* NbTiSr2O6 (No. 123), +2.25% isotropic strain within the (001) plane: MACE-MPA-0 (machine-learned potential) atomic volume 13.4 Å^3/atom
* CrReO4 (No. 71), [001] axis strained uniaxially by +2.25%: MACE-MPA-0 (machine-learned potential) E_strained − E_unstrained 4.653 meV atom⁻¹, uniaxial stress (tension positive) 5.914 GPa
* AlInNSb (No. 156): DFT-PBEsol atomic volume 21.4 Å^3/atom
* Cu3Co3La2 (No. 47), -2.4% isotropic strain within the (001) plane: DFT (LDA) unit-cell edge length a 3.528 Å, b-axis length 3.773 Å, c lattice constant 8.579 Å, theoretical density 9.384 g cm⁻³, nearest-neighbor distance averaged over all atoms 2.592 Å, minimum first-shell distance around Co 2.583 Å